Calculated properties

GeSi3Ti2 (space group #3), Bi dopant on a Ge site (site 1 of 2), site fraction 1/6; GGA-PBE; average DOS within approximately ±0.4 eV of the Fermi level: 0.353 states/eV per atom
(001)-oriented AlN3Sc2 surface (space group #71), 18.3-Å-thick slab; GGA-PBE; valence band maximum below the vacuum level: 3.32 eV
hexagonal-diamond Ge (space group P63/mmc), neutral Ge vacancy, 36-atom cell, from the pure elements; GGA-PBE (remark: doubtful: it includes the strain energy of another functional's geometry); formation energy: 1.61 eV [measured: Ge (Fd-3m): vacancy formation energy 2 eV (quenching)]
NbO8TiVW (space group #47); SevenNet-l3i5 (machine-learned potential) (remark: doubtful: it relaxed to a cell whose proportions differ from the given one's by over 8%); bulk modulus B: 208 GPa